As measured, unstrained Y2O3 (cubic, Ia-3) has a band gap of 5.6 eV. DFT (PBEsol) predicts that Y2O3 (yttrium sesquioxide) [No. 206] (constrained to the La2O3 lattice) has a calculated smallest direct gap of 3.467 eV.

DFT (PBEsol) predicts that NiCuAl4 [No. 156] has a density of states within about 0.2 eV of the Fermi level of 0.348 states/eV per atom.

HSE06 hybrid DFT gives Sr3Al3Si2SbO14 [P321] a mean electron effective mass of 0.47 m_e.

r2SCAN meta-GGA predicts that CaNiO3 [No. 221] (remark: doubtful) has a density of states within about 0.2 eV of the Fermi level of 0.597 states/eV per atom, a largest spin moment on one atom of 0.601 μB and a spin polarisation near the Fermi level of -69.97 %.

PET-OMat-S (machine-learned potential) gives ScIrTiSi2 [No. 12] a bulk modulus of 146 GPa.

HSE06 hybrid DFT gives B6NP5 [No. 25] (-3% isotropic strain within the (001) plane) an onset of strong absorption (10 per μm) of 4.438 eV, a reflectance at 589 nm of 23.28 %, a refractive index at 589 nm of 2.865, an extinction coefficient at 589 nm of 0.002, a refractive index at 193 nm of 4.160 and an extinction coefficient at 193 nm of 1.213.

HSE06 hybrid DFT gives IrSn2 [No. 225] an elastic constant C44 of 34.28 GPa, a Poisson's ratio (Hill average) of 0.373, a longitudinal speed of sound in a polycrystal of 4.035 km/s, a transverse speed of sound in a polycrystal of 1.816 km/s and an elastic Debye temperature of 220.1 K.

HSE06+BSE gives RbLiGeF6 [No. 149] (+2% isotropic strain within the (11-20) plane) a binding energy of the lowest direct exciton of 3.211 eV, an energy of the lowest bright exciton of 6.251 eV, an onset of strong absorption (10 per μm) of 6.079 eV, a reflectance at 589 nm of 3.204 % and a refractive index at 589 nm of 1.436.

MS2 predicts that Nb6Cr2Sn [Imm2] (+3% biaxial strain in the (001) plane, other dimensions held) has a density of states within about 0.2 eV of the Fermi level of 1.046 states/eV per atom.

AK13 predicts that SnBi4S7 [No. 8] has a calculated band gap of 1.14 eV.

MS-B86bl predicts that Mg2Pt9Ru [P4/mmm] has a density of states within about 0.4 eV of the Fermi level of 0.901 states/eV per atom.

PBEsol+SOC gives Mn2Fe3Co5 [P4/mmm] a net magnetic moment of 0.82 μB/atom.

HSE06+D3 predicts that C2Cl4N3P [No. 63] has a lattice constant a of 7.286 Å, a lattice constant b of 12.87 Å, a lattice constant c of 8.765 Å, a density of 1.930 g/cm³, a mean distance to the nearest neighbour of 1.553 Å and a shortest distance from Cl to its first shell of neighbours of 1.721 Å.

AK13 predicts that NaGaCr2O8 [No. 12] (remark: doubtful) has a hole mass (harmonic mean over directions) of 2.662 m_e.

TASK predicts that Cs2NaYbCl6 [No. 225] (-1.2% isotropic strain within the (001) plane) has a mean electron effective mass of 1.48 m_e.

DFT (PBEsol) gives Nb4CrOsB4 [P4/m] a volume of 11.4 Å³/atom.